DFT results

crystal & symmetry & case & method & result \\
\hline
Mn₂KRbCl₆ & Cmmm & - & DD-r²SCANH & maximum site-projected spin moment 4.637 μ_B \\
In2Sb2SeTe5 & Cm & neutral Te vacancy (site 3 of 5), 30-atom cell & rVV10 & density of electronic states g(E) within roughly 0.4 eV on either side of the Fermi level 0.400 states/eV per atom \\
Pd₆MnSc & P4/mmm & - & PBEsol & density of electronic states g(E) within roughly 0.4 eV on either side of the Fermi level 0.815 states/eV per atom; spin polarisation in the vicinity of the Fermi level 4.99 %; maximum site-projected spin moment 3.852 μ_B \\
Sn₃Sb₂As & I4/mmm & - & SCAN+rVV10 & density of electronic states g(E) within roughly 0.2 eV on either side of the Fermi level 0.436 states/eV per atom \\